Task: estimate the rev-vdW-DF2 result for the reaction H2* → 2 H* on Al-terminated θ-CuAl2(001) (remark: not checked against measurements).
Answer: energy change of the surface reaction, each species adsorbed on its own -0.13 eV

Q: What does RPBE//rev-vdW-DF2 give for the reaction CH3CH2OH* → CH3CHOH* + H* on Ru(0001) precovered with 1.9 (EtCp) per nm² (1.59 nm² cell) (remark: not checked against measurements)?
A: The energy change of the surface reaction, each species adsorbed on its own is -0.26 eV.

Q: What does RPBE//rev-vdW-DF2 give for the dissociation of adsorbed (CH₃)₃CNH into adsorbed (CH₃)₃CN and H on Mo(321) (remark: not checked against measurements)?
A: The energy change of the surface reaction, each species adsorbed on its own is -0.32 eV.

Q: What does optB88-vdW//rev-vdW-DF2 give for the reaction H2* + O* → OH* + H* on Ru/Si-terminated CsCl-type RuSi(110) (remark: not checked against measurements)?
A: The energy change of the surface reaction, each species adsorbed on its own is -0.19 eV.

Q: What does RPBE//rev-vdW-DF2 give for the reaction Ta((CH3)3CN)* → Ta(CH3C(CH2)(CH3)N)* + H* on Si-terminated TaSi2(10-12) (remark: this method puts whole depositions too far uphill)?
A: The energy change of the surface reaction, each species adsorbed on its own is -0.02 eV.

Task: estimate the RPBE//r2SCAN+rVV10 result for the etch step *RhCl + *Cl → RhCl2(g) (the Rh is an adatom, and takes Cl from the terrace) on Rh(111) with a terrace Cl density of 6.0 per nm² (0.99 nm² cell) (remark: not checked against measurements; another form of the site takes a further ligand with no barrier; its electronic state is in doubt; other bonds change too; r2SCAN+rVV10's magnetism here may be an artefact; the open-shell product is less sure).
Answer: reaction energy including product desorption 1.54 eV

Task: estimate the RPBE//rev-vdW-DF2 result for the reaction MoO2(HCl)N* → MoO2N* + HCl* on Mo/N-terminated β-Mo2N(001) (remark: this method puts whole depositions too far uphill).
Answer: energy change of the surface reaction, each species adsorbed on its own 0.09 eV

Task: estimate the r2SCAN+rVV10 result for the reaction [C4H4N]* + Ru(tmm)(CO)3 → [C4H4N]Ru(tmm)(CO)2* + CO (Ru(tmm)(CO)3 = tricarbonyl(trimethylenemethane)ruthenium) at a full inhibitor layer of pyrrole (bound by pyrrole → C4H4N* + ½ H2; 3.9 per nm²) on bare TiN(100) (1.78 nm² cell) (remark: not checked against measurements; other bonds change too).
Answer: ΔE_rxn (separated reactants → adsorbed products) 0.55 eV and reaction energy between isolated reactants and isolated products 0.74 eV

Q: What does r2SCAN+rVV10//rev-vdW-DF2 give for the reaction Ir(CH2CHCH2)3* → Ir(CH2CHCH2)2* + CH2CHCH2* on Al/Ir-terminated IrAl(110) (remark: this method puts whole depositions too far uphill; a bond is so stretched that an adsorbate may be little more than its pieces)?
A: The energy change of the surface reaction, each species adsorbed on its own is -3.09 eV.

Task: estimate the RPBE//r2SCAN+rVV10 result for the reaction O-H* + O-SiH(NMe2)2* → (O)2SiH(NMe2)* + HNMe2 (later ligand exchange; following O-H* + SiH(NMe2)3 → O-SiH(NMe2)2* + HNMe2; the grafted Si is bonded to one O of the surface) on non-crystalline SiO₂ with 4.1 surface OH per nm² (1.45 nm² cell) (remark: not checked against measurements; one patch of a glass that a learned potential made).
Answer: ΔE_rxn (separated products) -0.44 eV, energy change of reaction up to the adsorbed products -0.30 eV and desorption energy of the gas-phase product -0.13 eV

Q: What does r2SCAN+rVV10//rev-vdW-DF2 give for the surface dissociation step AlCl₂* + * → AlCl* + Cl* on Al/Rh-terminated RhAl(110) (remark: this method puts whole depositions too far uphill)?
A: The energy change of the surface reaction, each species adsorbed on its own is -0.19 eV.

Task: estimate the RPBE//rev-vdW-DF2 result for the decomposition of *SiH₃SiH₂SiH₂ to *SiH₃SiH₂ and *SiH₂ over ScSi(010) terminated by both Sc and Si (lattice constants c < a < b) (remark: not checked against measurements; the program warned about an electronic state).
Answer: energy change of the surface reaction, each species adsorbed on its own -0.30 eV